amorphous SiOCN with 11% H (modelled as Si40O40N18C10H14), reaction Si-N + HCl → Si-Cl + H-N of one molecule with one Si-N bond, lowest found in a search over such bonds / rev-vdW-DF2 on r²SCAN+rVV10 geometries (remark: the same calculation in r2SCAN+rVV10 missed its lab check on reaction energies; the glass is a bond-switching model) / energy of the product minus that of the free molecule plus the empty glass: -0.91 eV
MoOBr3 on Mo(110) with 8.9 preadsorbed C atoms per nm², 1.12 nm² cell / r²SCAN+rVV10//rev-vdW-DF2 (remark: the same calculation in rev-vdW-DF2 missed its lab check on clean surfaces; the surface itself rearranges; an adsorbed state may be short-lived; the layer has a lower arrangement that the search missed; may include a further rebuilding of the surface) / ΔE_ads (negative for stable adsorption): -6.05 eV / shift in adsorption energy vs. the clean surface (positive if weaker): 0.36 eV
gas-phase dissociative electron attachment e⁻ + ZnMe(NEtMe) → ZnMe⁻ + NEtMe / B2GP-PLYP-D3(BJ)//ωB97X-D3(BJ) (remark: not checked against measurements) / thermochemical onset at 0 K: 2.26 eV
bare Ru(0001), reaction OctSH → C8H17S* + H* (by C-H scission; OctSH = 1-octanethiol), 1.57 nm² cell, gas at 10 Pa / transition-state theory on optB88-vdW//r²SCAN+rVV10 (remark: r2SCAN+rVV10 missed its lab check on sticking probabilities; assumes that the H is carried off; crowded by its periodic images; with estimated vibrations) / log10 of the net rate per site in s⁻¹ at 150 °C, ignoring competing reactions: 3.5 / log10 of the net rate per site in s⁻¹ at 250 °C, ignoring competing reactions: 4.2 / log10 of the net rate per site in s⁻¹ at 350 °C, ignoring competing reactions: 4.2 / log10 of the net rate per site in s⁻¹ at 450 °C, ignoring competing reactions: 4.2
monoclinic HfO2 [P21/c], nitrogen–fluorine complex (NO–FO), charge -1, spin 1/2, on the O site with 4 Hf at a mean 2.20 Å and the O site with 3 Hf at a mean 2.08 Å, about C1 symmetry, nucleus: N with 4 Hf at 2.11 to 2.19 Å, part of the defect, 4.56 Å from the atom with the most spin / HSE06 hybrid DFT / a_iso(¹⁴N): 0.22 MHz / ¹⁴N dipolar HFCC A_dip (A∥ = A_iso + 2A_dip): 0.07 MHz / e²Qq/h (¹⁴N): 0.41 MHz / quadrupole asymmetry parameter: 0.14 / ∫(ρ↑ − ρ↓) dV over the atom's Voronoi cell: 0.001 electrons
hydroxyl-covered (0001) face of alpha-Al2O3 with 15.3 bridged OH groups/nm², band of the O-H stretch of OH bonded to two Al (the lower in wavenumber of 2 such; 7 modes per cell), 1.4 nm² cell / DFT (PBEsol) (remark: such values missed their lab check in r2SCAN+rVV10) / ω_harm (intensity-weighted mean): 3675 cm⁻¹
Au2InGa2 intermetallic [P63/mmc] / RPBE (remark: not checked against measurements) / squared Drude plasma frequency (ħω_p)² along a: 44.0 eV² / ħ²ω_p² (Drude, E ∥ c): 26.1 eV²
amorphous In-Ga-Zn oxide (In:Ga:Zn = 2:2:1), Ga atom (bonded to 4 O; 3.46 Å from the defect) at interstitial H (charge +1; as a hydroxyl; nearest metals Zn at 2.4 Å, In at 2.4 Å, Zn at 2.6 Å, Ga at 2.7 Å and Zn at 2.9 Å) / LAK on r²SCAN geometries (remark: such values missed their lab check; a learned potential made the glass) / C_Q (e²qQ/h) of ⁷¹Ga: 20.1 MHz
oxygen interstitial (O_i) in amorphous InGaZnO4, at a site where it rests at charge 0 as a peroxide ion, with O bonded to In at 2.24 Å, In at 2.25 Å, In at 2.30 Å, and O bonded to Ga at 2.09 Å, Ga at 2.32 Å / r2SCAN meta-GGA (remark: a learned potential made the glass; not checked against measurements, and a related check on crystals missed; the RPA puts such levels lower in energy; one site in one model) / (0/2−) level's depth below the conduction band minimum: 0.81 eV
gas-phase reaction between NbI5 and atomic H yielding NbI4 and HI by abstraction / r²SCAN-D4 on a saddle from the learned potential OrbMol-v2 (remark: not checked against measurements; DFT didn't confirm this saddle) / TS electronic energy relative to isolated reactants (doublet surface): -13.8 kJ/mol
gaseous Pb(OEt)4 / PBE0-D3(BJ) / electric dipole moment: 1.08 D / HOMO eigenvalue: -7.58 eV / computed HOMO–LUMO gap: 4.83 eV / vibrational zero-point energy: 731.3 kJ/mol / S°(298 K): 619 J/(mol K) / strongest infrared absorption peak, harmonic wavenumber: 1095 cm⁻¹
reaction NH* + O* → OH* + N* on Si-terminated CoSi2(111) precovered with 16.1 Si per nm², 1.12 nm² cell / harmonic transition-state theory on optB88-vdW//rev-vdW-DF2 (remark: the same calculation in rev-vdW-DF2 missed its lab check on clean surfaces' barriers; the surface itself rearranges) / log10 of the reverse rate constant in s⁻¹ at 300 °C, per site at unit coverages: 5.0
bare W(110), reaction Ru(dmpd)2 → C14H21Ru* + H* (by C-H scission; Ru(dmpd)2 = bis(2,4-dimethylpentadienyl)ruthenium), 1.13 nm² cell / r²SCAN+rVV10 (remark: this method missed its lab check on barriers; crowded by its periodic images; the adsorbed molecule has a nearly broken bond) / Ea from the adsorbed state: 0.41 eV
(101)-oriented SiO2 in the alpha-cristobalite phase with 4.9 surface F atoms per nm², etch step (*O)2SiF2 + ClF3(g) → (*O)SiF3 + *OClF2 (ClF3 breaking the Si-O back bond; once the site has reacted with 1 HF), 1.63 nm² cell / rev-vdW-DF2//r²SCAN+rVV10 (remark: r2SCAN+rVV10 missed its lab check on barriers; a lower path may exist) / energy barrier from the adsorbed reactants to the transition state: 0.77 eV / TS energy relative to isolated reactants: 0.51 eV / Ea,overall (largest value of later-state energy minus earlier-state energy): 0.77 eV
Co(CH2CHCH2)(CO) adsorbed on the (100) face of CoSi terminated by both cobalt and silicon and already bearing 12.8 silicon adatoms per square nanometer, 1.17 nm² cell / r²SCAN+rVV10//rev-vdW-DF2 (remark: the same calculation in rev-vdW-DF2 missed its lab check on clean surfaces; the slab's lower magnetic state isn't used) / reaction energy to form it from solid cobalt and gaseous CH4, H2O and H2: 4.24 eV / shift in adsorption energy vs. the clean surface (positive if weaker): 0.44 eV
isolated Mg⁰–Ru⁰ atom pair, lowest electronic state found, relative to the separate atoms / scalar-relativistic r²SCAN (remark: not checked against measurements) / pair potential V(r) at r = 0.2 Å: 9738.1 eV / pair potential V(r) at r = 0.25 Å: 5977.0 eV / pair potential V(r) at r = 0.3 Å: 3899.7 eV / pair potential V(r) at r = 0.35 Å: 2690.1 eV / pair potential V(r) at r = 0.4 Å: 1935.3 eV / pair potential V(r) at r = 0.45 Å: 1408.8 eV
polar orthorhombic (Pca21) ZrO2 with Y on 6.25% of the cation sites and compensating vacancies on 1.56% of the O sites, (111) film at -1% biaxial strain, one quasi-random Zr30Y2O63 cell, uniform polarization reversal through the tetragonal structure / DFT-LDA (remark: not checked against measurements) / ΔEsw (switching barrier): 27.2 meV per formula unit / energy offset of the reversed-polarization state from the starting state, without dopant migration: 13.8 meV per formula unit / Ps = ΔP/2 along the c axis: 51.5 μC cm⁻²
ZB GaAs, platinum at the gallium position (PtGa) / HSE06 hybrid DFT / maximum stable charge state, q_max: 1 e
lead zirconium titanium oxide Pb2ZrTiO6 [R3m], tungsten at the zirconium position (WZr) / r²SCAN with HSE06 band edges (remark: a charge may not be stable; such peaks were too low in GaN) / free-to-bound emission peak (radiative hole capture, initial q = +1): 2.08 eV
gas-phase formation of AlClF2 and TiCl3F from AlF3 and TiCl4 via ligand exchange / ωB97M-V//ωB97X-D3(BJ) (remark: not checked against measurements) / heat of reaction ΔH at 298 K: -5.2 kJ/mol / ΔrG(100 °C, 1 bar): -13.6 kJ/mol / ΔrG(200 °C, 1 bar): -16.0 kJ/mol / ΔrG(300 °C, 1 bar): -18.5 kJ/mol / ΔrG(400 °C, 1 bar): -21.0 kJ/mol
junction between (0001)-oriented hcp Ru and (111)-oriented fcc Rh, the lowest in energy of 3 small samples, listed from the bottom up, strained by up to 0.3%, close-packed rows parallel, with about 50% of the atoms exchanged at random between the two interfacial planes / PBEsol + Landauer transport (remark: the same calculation in r2SCAN missed its lab check on sharp joins of pure metals; the mixing is imposed, and needn't be stable) / RA: 0.306 fΩ m² / electron reflection coefficient R (mean), bottom Ru side incidence: 28.7 % / mean electron reflection probability for incidence from the upper Rh: 44.9 % / G/A (Landauer): 1.203 ×10¹⁵ S/m²
the gas-phase dissociative electron attachment e⁻ + AsCl2(NCO) → AsCl(NCO) + Cl⁻ / B2GP-PLYP-D3(BJ)//ωB97X-D3(BJ) (remark: not checked against measurements) / thermochemical onset at 0 K: -0.37 eV
Si(001)-(2×1):H with non-rebonded SB steps, reaction SiCl2(g) + H* → SiHCl2* (insertion in a surface bond) at a surface Si atom at a step's edge, 4.73 nm² cell / transition-state theory on HSE06-D3(BJ)//r²SCAN+rVV10 (remark: not checked against measurements) / log10 of the surface reaction rate constant in s⁻¹, starting from the adsorbed state, at 800 °C: 9.5 / log10 of the surface reaction rate constant in s⁻¹, starting from the adsorbed state, at 1000 °C: 9.9
(1,3-cyclohexadiene)(methylcyclopentadienyl)iridium adsorbed on bare Cu(111), coverage 0.67 per nm², intact / rev-vdW-DF2 (remark: the same calculation in r2SCAN+rVV10 missed its lab check) / binding energy to the surface (negative if bound): -0.70 eV